DFT results

1. Al2GeS (I-42d): r2SCANh net magnetic moment 0.00 μB/atom
2. BiHoS₃ (Pnma): r2SCAN+rVV10 (remark: 4f moments left out) net magnetic moment 0.00 μB/atom
3. Fe₂USi₂ (I4/mmm): r2SCAN net magnetic moment 0.43 μB/atom
4. Al₂CuLiTe₄ (I-4): r2SCAN+rVV10 net magnetic moment 0.00 μB/atom
5. GaMgTm (P-62m): r2SCAN (remark: 4f moments left out) net magnetic moment 0.00 μB/atom
6. LaNiSbO (P4/nmm): r2SCAN net magnetic moment 0.00 μB/atom
7. Sn₈Be₇PdAs₁₆ (I-4): r2SCANh net magnetic moment 0.01 μB/atom
8. chalcopyrite ZnGeSb2 (I-42d): HSEsol net magnetic moment 0.00 μB/atom
9. Lu5Te7 (C2/m): r2SCAN net magnetic moment 0.00 μB/atom
10. HgCs₂Br₄ (Pnma): r2SCAN net magnetic moment 0.00 μB/atom
11. Ag4TeSe5 (I4/m): r2SCAN+rVV10 net magnetic moment 0.00 μB/atom
12. Al₂AuTm (Cmcm): r2SCAN (remark: 4f moments left out) net magnetic moment 0.00 μB/atom
13. Cr₂W (I4/mmm): r2SCAN net magnetic moment 0.00 μB/atom
14. ZrSr₃O₅ (I4/mcm): r2SCAN+rVV10 net magnetic moment 0.00 μB/atom
15. magnetoplumbite-type Fe₁₂LaO₁₉: r2SCAN+U net magnetic moment 0.59 μB/atom
16. NbCaB₄ (Pbam): r2SCAN net magnetic moment 0.00 μB/atom
17. Ru₂BiBa₃O₉ (C2/c): r2SCAN net magnetic moment 0.00 μB/atom
18. Al₃O₇P (R3m): HSE06 net magnetic moment 0.00 μB/atom
19. Ta2WRe (Fm-3m): r2SCAN net magnetic moment 0.00 μB/atom
20. Ru₄MnSr₁₀O₂₀ (I4/m): r2SCAN (remark: the magnetic order is undecided) net magnetic moment 0.37 μB/atom
21. Al₅V₂Ge₅ (Cmcm): PBEsol net magnetic moment 0.00 μB/atom
22. AuNi (P4/nmm): r2SCAN (remark: the magnetic order is undecided) net magnetic moment 0.00 μB/atom
23. ilmenite BiNaO₃: optB86b-vdW net magnetic moment 0.00 μB/atom
24. Ta₈Sr₂₀O₃₉ (P1): r2SCAN (remark: the magnetic order is undecided) net magnetic moment 0.00 μB/atom